formula	space group	system	theory	remark	result
Si₂GeSn	Cm	-2.4% [100] uniaxial strain	DFT-PBE	-	calculated E_gap 0.00 eV
Ag6AlSb	Pmm2	-	DFT (LDA)	-	atomic volume 16.9 Å^3/atom
orthorhombic SiSe₂	Ibam	biaxially strained by +3% in the (100) plane, cell otherwise fixed	r2SCAN+D3(BJ)	-	calculated lowest direct band-gap energy E_dir 2.448 eV
Ti2NF2Br	Pmmm	-	DFT-PBEsol	-	atomic volume 14.1 Å^3/atom
GaAlB₂N₄	R3m	-	PET-OMAD-S (machine-learned potential)	without LO-TO splitting	highest optical phonon frequency at Γ 1151 cm-1
Y₆ScInN₈	C2/m	+1.8% [001]/[010] shear strain	SevenNet-l3i5+D3(BJ) (machine-learned potential)	-	strain-induced change in total energy 1.408 meV/atom; stress in shear 1.804 GPa
Sr3ScNbO7	I4mm	-	PBE+rVV10L	-	hole effective mass (harmonic mean over directions) 1.570 m_e
ZrW₄Ti₃Si₈	Pm	-	MACE-MPA-0 (machine-learned potential)	doubtful: it relaxed to a cell whose proportions differ from the given one's by over 8%	polycrystalline shear modulus in the Voigt-Reuss-Hill approximation 74.75 GPa; Young's modulus (Voigt–Reuss–Hill average) 195.7 GPa; Poisson's ratio (Voigt–Reuss–Hill average) 0.309; aggregate compressional wave velocity VP 5.662 km s⁻¹; aggregate shear-wave velocity VS 2.976 km s⁻¹; Debye characteristic temperature from elastic data 404.5 K
Ta2O5	Cm	-	DFT-PBEsol	-	hole effective mass (harmonic mean over directions) 2.165 m_e
NaCuAs	P6₃/mmc	at the lattice parameters of NaAgAs	SCAN	doubtful	electronic density of states near the Fermi level (within about 0.2 eV) 0.436 states/eV per atom
MoReTe₄	P6̄m2	-	PBE+D3(BJ)	-	magnetization M 0.09 μB/atom
Lu₂Co₂₁B₆	Fm3̄m	-	DFT-PBE	-	magnetization M 0.75 μB/atom